Calculated properties

formula  space group  case  theory  remark  result
Mg$_2$PbCuO$_4$  Pmm2  -  LDA  doubtful: it includes the strain energy of another functional's geometry  ΔH$_f$ -1.78 eV/atom
Ni$_2$Au$_3$Ba  P6/mmm  -  SevenNet-0 (machine-learned potential)  -  G$_H$ 32.06 GPa; modulus of elasticity (Hill average) 87.93 GPa; c$_{11}$ 152.9 GPa; c$_{12}$ 87.84 GPa; c$_{13}$ 88.09 GPa; c$_{33}$ 198.3 GPa
ZnCd$_5$S$_2$Te$_4$  Cm  +1.5% equibiaxial strain in (001)  HSE  -  calculated E$_{gap}$ 1.34 eV
WSi8  I4/mmm  -  MACE-MPA-0 (machine-learned potential)  without LO-TO splitting  highest optical phonon frequency at Γ 324 cm^-1
InGeP  P3m1  with the lattice vectors of AlGeP  HSE  -  threshold energy for strong absorption (10 per micrometer) 2.805 eV; spectral reflectance at 589 nm 30.24 %; RI at 589 nm 3.441; extinction coefficient k at 589 nm 0.080; RI at 193 nm 2.067; extinction coefficient k at 193 nm 3.093
Au$_3$Ba$_2$  R$\bar{3}$m  -  MACE-MPA-0 (machine-learned potential)  without LO-TO splitting  highest optical phonon frequency at Γ 104 cm^-1
C$_4$H$_{10}$N$_2$O$_4$  Pccn  +2% equibiaxial strain in (010)  HISS  -  m$_e$* 2.61 m_0
SrTeWO$_6$  P3  -  HSE  -  calculated direct band gap 4.234 eV